DFT results

Q: What does DFT (PBEsol) give for antipolar orthorhombic (Pbca) HfO2 with Y on 9.38% of the cation sites and P on 9.38% of the cation sites (stress-free, one quasi-random Hf26Y3P3O64 cell) (remark: not checked against measurements)?
A: The shortest lattice parameter of the pseudocubic cell is 5.053 angstrom, the length of the middle pseudocubic axis is 5.107 angstrom and the length of the longest pseudocubic cell edge is 5.230 angstrom.

Q: What does DFT-LDA give for antipolar orthorhombic (Pbca) Hf0.5Zr0.5O2 with Sr on 6.25% of the cation sites and Ta on 12.5% of the cation sites (stress-free, one quasi-random Hf13Zr13Ta4Sr2O64 cell) (remark: not checked against measurements)?
A: The shortest lattice parameter of the pseudocubic cell is 4.982 angstrom, the length of the middle pseudocubic axis is 5.030 angstrom and the length of the longest pseudocubic cell edge is 5.208 angstrom.

Q: What does DFT (r2SCAN) give for polar orthorhombic (Pca21) Hf0.5Zr0.5O2 with Sr on 3.12% of the cation sites and compensating vacancies on 1.56% of the O sites (coherent with the (001) plane of the polar phase at 0% biaxial strain, in its own most stable orientation, one SQS supercell (Zr16Hf15SrO63)) (remark: not checked against measurements)?
A: The shortest lattice parameter of the pseudocubic cell is 5.057 angstrom, the length of the middle pseudocubic axis is 5.102 angstrom and the length of the longest pseudocubic cell edge is 5.278 angstrom.

Task: estimate the DFT-LDA result for antipolar orthorhombic (Pbca) ZrO2 with In on 6.25% of the cation sites and compensating vacancies on 1.56% of the O sites (clamped to the polar phase's (111) plane at 0% biaxial strain, in its own lowest orientation, one quasi-random Zr30In2O63 cell) (remark: not checked against measurements).
Answer: shortest lattice parameter of the pseudocubic cell 4.999 angstrom, length of the middle pseudocubic axis 5.060 angstrom and length of the longest pseudocubic cell edge 5.208 angstrom

Q: What does DFT-LDA give for polar orthorhombic (Pca21) HfO2 with Ti on 6.25% of the cation sites (clamped to the polar phase's (001) plane at 0% biaxial strain, in its own lowest orientation, one quasi-random Hf30Ti2O64 cell) (remark: not checked against measurements)?
A: The shortest lattice parameter of the pseudocubic cell is 4.958 angstrom, the length of the middle pseudocubic axis is 4.982 angstrom and the length of the longest pseudocubic cell edge is 5.170 angstrom.

Q: What does r²SCAN+rVV10 give for polar orthorhombic (Pca21) ZrO2 with Nd on 6.25% of the cation sites and compensating vacancies on 1.56% of the O sites (clamped to the polar phase's (111) plane at -2% biaxial strain, in its own lowest orientation, one quasi-random Zr30Nd2O63 cell) (remark: not checked against measurements)?
A: The shortest lattice parameter of the pseudocubic cell is 5.072 angstrom, the length of the middle pseudocubic axis is 5.103 angstrom and the length of the longest pseudocubic cell edge is 5.246 angstrom.

Q: What does DFT-LDA give for Ho-doped m-HfO2 (P21/c), 18.8 cat% Ho, with 4.69% compensating O vacancies (0 GPa, Hf26Ho6O61 quasirandom supercell, single configuration) (remark: not checked against measurements)?
A: The shortest lattice parameter of the pseudocubic cell is 5.124 angstrom, the length of the middle pseudocubic axis is 5.156 angstrom and the length of the longest pseudocubic cell edge is 5.258 angstrom.

Task: estimate the DFT (PBEsol) result for tetragonal (P42/nmc) ZrO2 with Sr on 3.12% of the cation sites, compensating vacancies on 1.56% of the O sites and uncompensated vacancies on 3.12% of the O sites (stress-free, one quasi-random Zr31SrO61 cell) (remark: not checked against measurements; the tetragonal cell has distorted in this method).
Answer: shortest lattice parameter of the pseudocubic cell 5.090 angstrom, length of the middle pseudocubic axis 5.101 angstrom and length of the longest pseudocubic cell edge 5.168 angstrom

Q: What does r²SCAN+rVV10 give for polar orthorhombic (Pca21) HfO2 with Mg on 6.25% of the cation sites and compensating vacancies on 3.12% of the O sites (coherent with the (111) plane of the polar phase at 0% biaxial strain, in its own most stable orientation, one SQS supercell (Hf30Mg2O62)) (remark: not checked against measurements)?
A: The shortest lattice parameter of the pseudocubic cell is 5.028 angstrom, the length of the middle pseudocubic axis is 5.047 angstrom and the length of the longest pseudocubic cell edge is 5.214 angstrom.

Task: estimate the DFT (r2SCAN) result for P42/nmc tetragonal Hf0.5Zr0.5O2:(Al,Cl), Al on 6.25% of cation sites, Cl on 3.12% of anion sites (0 GPa, Hf15Zr15Al2O62Cl2 quasirandom supercell, single configuration) (remark: not checked against measurements).
Answer: shortest lattice parameter of the pseudocubic cell 5.101 angstrom, length of the middle pseudocubic axis 5.102 angstrom and length of the longest pseudocubic cell edge 5.279 angstrom

Q: What does DFT-LDA give for o-HfO2 (Pca2₁, polar) with 3.12% of O sites vacant and uncompensated (in-plane lattice fixed to that of the (111)-oriented polar phase under +2% biaxial strain, own lowest-energy orientation, Hf32O62 supercell) (remark: not checked against measurements)?
A: The shortest lattice parameter of the pseudocubic cell is 5.010 angstrom, the length of the middle pseudocubic axis is 5.018 angstrom and the length of the longest pseudocubic cell edge is 5.226 angstrom.

Task: estimate the hybrid DFT (HSE06) result for monoclinic HfO2, space group P21/c, with Mg on 3.12% and Mo on 3.12% of cation sites (0 GPa, Hf30MgMoO64 quasirandom supercell, single configuration) (remark: not checked against measurements).
Answer: shortest lattice parameter of the pseudocubic cell 5.119 angstrom, length of the middle pseudocubic axis 5.161 angstrom and length of the longest pseudocubic cell edge 5.301 angstrom